Task: estimate the DFT (r2SCAN) result for Ni3AsS (#26).
Answer: unscreened plasma energy of free electrons 3.17 eV, least unscreened plasma energy over polarisations 2.47 eV, lowest plasmon 20.68 eV, plasmonic quality −ε1/ε2 at 633 nm 0.21, sunlight absorbed by an opaque piece 42 % and daylight through a 10 nm film 28 %